First-principles data

crystal & system & method & remark & result \\
\hline
methylated a-SiO$_{2}$ representing SiOCH, with surface densities of 2.8 nm⁻² for Si-CH$_{3}$ and 1.4 nm⁻² for OH & inhibitor layer of acetylacetone (enol) (bound by Hacac + OH* → C5H7O2* + H2O), 1.45 nm² periodic slab model & ωB97M-V//r2SCAN+rVV10 & r2SCAN+rVV10 missed its lab check on layers' densities and losses; another form might fill its gaps; one patch of a glass that a learned potential made; the slab may have a lower form; this layer may not form & saturation coverage, until sites run out or further molecules gain over 0.8 eV less than the first 0.7 molecules per nm² \\
bare (111) face of copper & inhibitor layer of acetic acid (bound by AcOH → C2H3O2* + ½ H2), 1.48 nm² periodic slab model & RPBE//r2SCAN+rVV10 & r2SCAN+rVV10 missed its lab check on layers' densities and losses & saturation coverage, until sites run out or further molecules gain over 0.5 eV less than the first 5.4 molecules per nm² \\
amorphous Si$_{3}$N$_{4}$ with surface densities of 4.3 NH$_{2}$ and 4.3 NH per nm² & inhibitor layer of dichlorodimethylsilane (bound by SiMe2Cl2 + H* → SiC2H6Cl* + HCl), 1.16 nm² periodic slab model & ωB97M-V//r2SCAN+rVV10 & r2SCAN+rVV10 missed its lab check on layers' densities and losses; one patch of a glass that a learned potential made; the slab has a lower form & saturation coverage, until sites run out or further molecules gain over 0.5 eV less than the first 2.6 molecules per nm² \\
bare (110) face of molybdenum & inhibitor layer of methanethiol (bound by MeSH → CH3S* + ½ H2), 1.54 nm² periodic slab model & r2SCAN+rVV10 & this method missed its lab check on layers' densities and losses; its electronic state is in doubt & saturation coverage, until sites run out or further molecules gain over 2.0 eV less than the first 7.8 molecules per nm² \\
bare (110) face of tungsten & inhibitor layer of butyltrihydroxysilane (bound by Si(nBu)(OH)3 → SiC4H11O3* + ½ H2), 1.48 nm² periodic slab model & r2SCAN+rVV10 & this method missed its lab check on layers' densities and losses; its electronic state is in doubt & saturation coverage, until sites run out or further molecules gain over 1.6 eV less than the first 5.4 molecules per nm² \\
bare (0001) face of ruthenium & inhibitor layer of methoxytrimethylsilane (bound by SiMe3(OMe) → SiC4H11O* + ½ H2), 1.57 nm² periodic slab model & rev-vdW-DF2//r2SCAN+rVV10 & r2SCAN+rVV10 missed its lab check on layers' densities and losses; a molecule has in effect broken & saturation coverage, until sites run out or further molecules gain over 0.9 eV less than the first 2.5 molecules per nm² \\
Si(100)-(2×1):H with one H per dimer atom & inhibitor layer of acetic acid (bound by AcOH + H* → C2H3O2* + H2), 1.18 nm² periodic slab model & ωB97M-V//r2SCAN+rVV10 & r2SCAN+rVV10 missed its lab check on layers' densities and losses; this layer may not form & saturation coverage, until sites run out or further molecules gain over 0.5 eV less than the first 6.8 molecules per nm² \\
bare TiN(100) & inhibitor layer of trimethoxy(phenyl)silane (bound by SiPh(OMe)3 → SiC8H11O2* + CH3O*), 1.78 nm² cell & optB88-vdW//r2SCAN+rVV10 & r2SCAN+rVV10 missed its lab check on layers' densities and losses; the full layer's count is a toss-up & saturation coverage, until sites run out or further molecules gain over 0.5 eV less than the first 1.7 molecules per nm² \\
non-crystalline Al$_{2}$O$_{3}$ with an areal fluorine density of 7.2 atoms nm⁻² & inhibitor layer of (dimethylamino)trimethylsilane (bound by SiMe3(NMe2) → SiMe3(NMe2)*), 1.11 nm² periodic slab model & HSE06-D3(BJ)//r2SCAN+rVV10 & r2SCAN+rVV10 missed its lab check on layers' densities and losses; one more molecule would fit; one patch of a glass that a learned potential made; the slab has a lower form & saturation coverage, until sites run out or further molecules gain over 0.5 eV less than the first 0.9 molecules per nm² \\
amorphous WO$_{3}$ surface bearing 4.1 OH groups per square nanometer, a model of the native oxide on W metal & inhibitor layer of (dimethylamino)trimethylsilane (bound by SiMe3(NMe2) + H* → SiC3H9* + C2H7N), 1.46 nm² periodic slab model & HSE06-D3(BJ)//r2SCAN+rVV10 & r2SCAN+rVV10 missed its lab check on layers' densities and losses; one patch of a glass that a learned potential made; sensitive to the site & saturation coverage, until sites run out or further molecules gain over 1.0 eV less than the first 2.7 molecules per nm² \\
bare (0001) face of cobalt & inhibitor layer of bis(dimethylamino)dimethylsilane (bound by SiMe2(NMe2)2 → SiC6H17N2* + ½ H2), 1.47 nm² periodic slab model & r2SCAN+rVV10 & this method missed its lab check on layers' densities and losses; another form might fill its gaps & saturation coverage, until sites run out or further molecules gain over 0.5 eV less than the first 0.7 molecules per nm² \\
hydroxylated monoclinic ZrO$_{2}$(-111) with 4.5 bridging OH nm⁻² & inhibitor layer of acetic acid (bound by AcOH + OH* → C2H3O2* + H2O), 1.33 nm² periodic slab model & rev-vdW-DF2//r2SCAN+rVV10 & r2SCAN+rVV10 missed its lab check on layers' densities and losses & saturation coverage, until sites run out or further molecules gain over 1.0 eV less than the first 4.5 molecules per nm² \\
Cu$_{2}$O(100) model of the Cu native oxide, with 5.6 bridging OH sites per nm² & inhibitor layer of ethanol (bound by EtOH + OH* → C2H5O* + H2O), 1.43 nm² periodic slab model & rev-vdW-DF2//r2SCAN+rVV10 & r2SCAN+rVV10 missed its lab check on layers' densities and losses & saturation coverage, until sites run out or further molecules gain over 0.5 eV less than the first 5.6 molecules per nm² \\
bare TiSi$_{2}$ (C54) (001) & inhibitor layer of ethanol (bound by EtOH → C2H5O* + H*), 1.57 nm² periodic slab model & r2SCAN+rVV10 & this method missed its lab check on layers' densities and losses; the slab has a lower form & saturation coverage, until sites run out or further molecules gain over 1.2 eV less than the first 5.1 molecules per nm² \\
clean TiC(100) & inhibitor layer of butanethiol (bound by BuSH → C4H9S* + H*), 1.21 nm² periodic slab model & r2SCAN+rVV10 & this method missed its lab check on layers' densities and losses & saturation coverage, until sites run out or further molecules gain over 0.5 eV less than the first 2.5 molecules per nm² \\
OH-terminated amorphous TiO$_{2}$ (4.1 OH nm⁻²) & inhibitor layer of trimethoxy(propyl)silane (bound by Si(nPr)(OMe)3 + H* → SiC5H13O2* + CH4O), 1.46 nm² periodic slab model & HSE06-D3(BJ)//r2SCAN+rVV10 & r2SCAN+rVV10 missed its lab check on layers' densities and losses; one patch of a glass that a learned potential made; sensitive to the site & saturation coverage, until sites run out or further molecules gain over 0.8 eV less than the first 2.0 molecules per nm² \\
OH-terminated amorphous HfO$_{2}$ (6.7 OH nm⁻²) & inhibitor layer of methoxytrimethylsilane (bound by SiMe3(OMe) + H* → SiC3H9* + CH4O), 1.19 nm² periodic slab model & r2SCAN+rVV10 & this method missed its lab check on layers' densities and losses; one patch of a glass that a learned potential made & saturation coverage, until sites run out or further molecules gain over 0.5 eV less than the first 2.5 molecules per nm² \\
bare (111) face of platinum & inhibitor layer of acetic acid (bound by AcOH → C2H3O2* + ½ H2), 1.67 nm² periodic slab model & RPBE//r2SCAN+rVV10 & r2SCAN+rVV10 missed its lab check on layers' densities and losses & saturation coverage, until sites run out or further molecules gain over 0.5 eV less than the first 6.0 molecules per nm² \\